Computed values

Q: What does LAK on r2SCAN geometries give for an O atom (bonded to 1 In and 2 Ga; 3.05 Å from the defect) at an O vacancy holding two H (charge 0; as two H on metals; the missing O was bonded to 2 In and 1 Zn; nearest metals In at 2.0 Å, In at 2.4 Å, Zn at 3.2 Å, Ga at 3.3 Å and Ga at 3.6 Å) in amorphous-phase InGaZnO4 (remark: such values missed their lab check; a learned potential made the glass)?
A: The C_Q(¹⁷O) is 5.48 MHz.

Q: What does HSE06 on r2SCAN geometries give for an O atom (bonded to 4 In; 3.59 Å from the defect) at an O vacancy holding one H (charge +1; as H on metal; the missing O was bonded to 3 In and 1 Zn; nearest metals Zn at 1.9 Å, In at 2.2 Å, In at 2.4 Å, In at 2.6 Å and In at 3.5 Å) in a-InGaZnO (In:Ga:Zn = 2:1:1) (remark: such values missed their lab check; a learned potential made the glass)?
A: The C_Q(¹⁷O) is 2.99 MHz.

Task: estimate the LAK on r2SCAN geometries result for an O atom (bonded to 2 In and 1 Zn; to 3 In and 1 Zn without the defect; 2.60 Å from the defect) at an O vacancy holding one H (charge +1; as H on metal; the missing O was bonded to 2 In and 1 Ga; nearest metals Ga at 1.8 Å, In at 2.2 Å, In at 2.4 Å, Ga at 3.4 Å and Zn at 3.5 Å) in amorphous In-Ga-Zn oxide (In:Ga:Zn = 3:1:2) (remark: such values missed their lab check; a learned potential made the glass).
Answer: C_Q(¹⁷O) 4.71 MHz

Task: estimate the r²SCAN result for an O atom (bonded to 2 Ga and 1 Zn at 1.82 to 1.97 Å) in amorphous In-Ga-Zn oxide (In:Ga:Zn = 1:2:1) (defect-free, quenched sample 4) (remark: such values missed their lab check; a learned potential made the glass).
Answer: C_Q(¹⁷O) 5.24 MHz and electric field gradient asymmetry parameter 0.52

Task: estimate the r²SCAN result for an O atom (bonded to 2 Ga and 2 Zn; 2.75 Å from the defect) at an O vacancy holding one H (charge +1; as H on metal; the missing O was bonded to 2 Ga and 1 Zn; nearest metals Ga at 1.8 Å, Zn at 2.2 Å, Ga at 2.8 Å, Ga at 3.1 Å and Ga at 3.3 Å) in amorphous gallium zinc oxide with an atomic Ga:Zn ratio of 2:1 (remark: such values missed their lab check; a learned potential made the glass).
Answer: C_Q(¹⁷O) -2.45 MHz and electric field gradient asymmetry parameter 0.75

Q: What does LAK on r2SCAN geometries give for an O atom (bonded to 3 Ga; 3.18 Å from the defect) at interstitial H (charge -1; as H on metal; nearest metals Ga at 1.5 Å, Ga at 3.0 Å, Ga at 3.1 Å, Ga at 3.1 Å and Ga at 3.2 Å) in amorphous-phase Ga2O3 (remark: such values missed their lab check; a learned potential made the glass; usually not the lowest form at this charge)?
A: The C_Q(¹⁷O) is 4.36 MHz.

Task: estimate the HSE06 on r2SCAN geometries result for an O atom (bonded to 1 Ga and 3 Zn; 2.98 Å from the defect) at interstitial H (charge -1; as H on metal; nearest metals Zn at 1.6 Å, Ga at 2.6 Å, Zn at 2.6 Å, Zn at 3.0 Å and Ga at 3.1 Å) in amorphous gallium zinc oxide with an atomic Ga:Zn ratio of 1:1 (remark: such values missed their lab check; a learned potential made the glass; usually not the lowest form at this charge).
Answer: C_Q(¹⁷O) -2.22 MHz

Q: What does LAK on r2SCAN geometries give for an O atom (bonded to 3 In and 1 Zn; to 2 In and 1 Zn without the defect; 3.26 Å from the defect) at an O vacancy (charge +2; the missing O was bonded to 4 In; nearest metals In at 1.8 Å, In at 2.3 Å, In at 2.7 Å, In at 2.7 Å and In at 3.4 Å) in amorphous indium zinc oxide with an atomic In:Zn ratio of 1:1 (remark: such values missed their lab check; a learned potential made the glass; the structure isn't a minimum in HSE06; includes a lasting rearrangement of the glass)?
A: The C_Q(¹⁷O) is 1.25 MHz.

Task: estimate the LAK on r2SCAN geometries result for an O atom (bonded to 2 Ga and 1 Zn; 2.62 Å from the defect) at interstitial H (charge -1; as a hydroxyl; nearest metals Zn at 2.5 Å, Zn at 2.6 Å, Ga at 2.9 Å, In at 3.4 Å and Ga at 3.5 Å) in amorphous In-Ga-Zn oxide (In:Ga:Zn = 1:1:2) (remark: such values missed their lab check; a learned potential made the glass; metals trap two of the electrons, and in HSE06 such forms are almost never as stable as charge +1).
Answer: C_Q(¹⁷O) -4.04 MHz

Q: What does HSE06 on r2SCAN geometries give for an O atom (bonded to 1 In, 1 Ga and 1 Zn at 1.84 to 2.22 Å) in a-InGaZnO (In:Ga:Zn = 1:3:2) (defect-free, melt-quenched sample 3) (remark: such values missed their lab check; a learned potential made the glass)?
A: The C_Q(¹⁷O) is 5.12 MHz.

Q: What does HSE06 on r2SCAN geometries give for an O atom (bonded to 2 In and 1 Ga; 2.35 Å from the defect) at an O vacancy (charge +2; the missing O was bonded to 2 In and 1 Ga; nearest metals In at 2.1 Å, Ga at 2.5 Å, In at 2.6 Å, In at 3.2 Å and In at 3.3 Å) in amorphous indium gallium oxide with an atomic In:Ga ratio of 1:1 (remark: such values missed their lab check; a learned potential made the glass; includes a lasting rearrangement of the glass)?
A: The C_Q(¹⁷O) is 5.41 MHz.

Q: What does r²SCAN give for an O atom (bonded to 1 In and 2 Ga; to 2 In and 2 Ga without the defect; 3.05 Å from the defect) at an O vacancy holding one H (charge +1; as H on metal; the missing O was bonded to 4 In; nearest metals In at 2.1 Å, In at 2.2 Å, In at 2.3 Å, Ga at 3.3 Å and In at 3.6 Å) in amorphous indium gallium oxide with an atomic In:Ga ratio of 1:2 (remark: such values missed their lab check; a learned potential made the glass)?
A: The C_Q(¹⁷O) is 3.39 MHz and the electric field gradient asymmetry parameter is 0.15.

Task: estimate the LAK on r2SCAN geometries result for an O atom (bonded to 2 In and 2 Zn; 3.75 Å from the defect) at an O vacancy (charge 0; the missing O was bonded to 1 In, 1 Ga and 2 Zn; nearest metals Ga at 1.5 Å, In at 2.0 Å, Zn at 2.1 Å, Zn at 2.8 Å and Zn at 2.9 Å) in a-InGaZnO (In:Ga:Zn = 5:1:6) (remark: such values missed their lab check; a learned potential made the glass).
Answer: C_Q(¹⁷O) -2.40 MHz

Q: What does HSE06 on r2SCAN geometries give for an O atom (bonded to 2 Ga and 1 Zn; 2.93 Å from the defect) at interstitial H (charge -1; as H on metal; nearest metals Ga at 1.6 Å, Ga at 2.5 Å, In at 2.7 Å, Ga at 2.9 Å and Ga at 3.4 Å) in a-InGaZnO (In:Ga:Zn = 1:4:1) (remark: such values missed their lab check; a learned potential made the glass; usually not the lowest form at this charge)?
A: The C_Q(¹⁷O) is 5.46 MHz.

Task: estimate the LAK on r2SCAN geometries result for an O atom (bonded to 1 Ga and 3 Zn; 2.63 Å from the defect) at an O vacancy holding two H (charge +2; as one H on metal and a hydroxyl; the missing O was bonded to 1 Ga and 3 Zn; nearest metals Ga at 1.9 Å, Zn at 1.9 Å, Zn at 2.1 Å, Zn at 2.8 Å and Zn at 3.3 Å) in amorphous gallium zinc oxide with an atomic Ga:Zn ratio of 1:2 (remark: such values missed their lab check; a learned potential made the glass).
Answer: C_Q(¹⁷O) -2.06 MHz

Q: What does r²SCAN give for an O atom (bonded to 4 In; to 5 In without the defect; 2.92 Å from the defect) at interstitial H (charge -1; as a hydroxyl; nearest metals In at 2.4 Å, In at 2.6 Å, In at 2.7 Å, In at 2.8 Å and Ga at 3.1 Å) in amorphous In-Ga oxide (In:Ga = 2:1) (remark: such values missed their lab check; a learned potential made the glass; metals trap two of the electrons, and in HSE06 such forms are almost never as stable as charge +1)?
A: The C_Q(¹⁷O) is -2.52 MHz and the electric field gradient asymmetry parameter is 0.20.

Task: estimate the HSE06 on r2SCAN geometries result for an O atom (bonded to 2 In and 1 Zn at 1.86 to 2.05 Å) in a-InGaZnO (In:Ga:Zn = 4:2:3) (defect-free, melt-quenched sample 6) (remark: such values missed their lab check; a learned potential made the glass).
Answer: C_Q(¹⁷O) 5.73 MHz

Q: What does r2SCAN with semicore states give for an O atom (bonded to 1 In and 2 Ga at 1.81 to 2.13 Å) in a-InGaZnO (In:Ga:Zn = 2:3:1) (defect-free, melt-quenched sample 1) (remark: such values missed their lab check; a learned potential made the glass)?
A: The C_Q(¹⁷O) is 5.26 MHz.

Q: What does LAK on r2SCAN geometries give for an O atom (bonded to 1 In and 3 Zn at 1.96 to 2.14 Å) in a-InGaZnO (In:Ga:Zn = 2:1:3) (defect-free, melt-quenched sample 1) (remark: such values missed their lab check; a learned potential made the glass)?
A: The C_Q(¹⁷O) is -1.96 MHz.

Task: estimate the HSE06 on r2SCAN geometries result for an O atom (bonded to 4 In; 2.63 Å from the defect) at interstitial H (charge -1; as H on metal; nearest metals In at 1.9 Å, In at 2.2 Å, In at 2.6 Å, In at 3.2 Å and In at 3.3 Å) in a-InGaZnO (In:Ga:Zn = 10:1:1) (remark: such values missed their lab check; a learned potential made the glass; usually not the lowest form at this charge).
Answer: C_Q(¹⁷O) -3.04 MHz

Q: What does r²SCAN give for an O atom (bonded to 4 Zn; 3.66 Å from the defect) at an O vacancy holding two H (charge +2; as one H on metal and a hydroxyl; the missing O was bonded to 4 Zn; nearest metals Zn at 2.0 Å, Zn at 2.3 Å, Zn at 2.3 Å, Zn at 2.3 Å and Zn at 3.5 Å) in a-InGaZnO (In:Ga:Zn = 1:1:4) (remark: such values missed their lab check; a learned potential made the glass)?
A: The C_Q(¹⁷O) is 1.79 MHz and the electric field gradient asymmetry parameter is 0.63.